Simulation summary

When a 2D sheet of In3TeSeS is calculated with DFT-PBE, the enthalpy of mixing from the two-dimensional end members In3Se2S and In3Te2S of the same structure type is -2.035 meV per atom.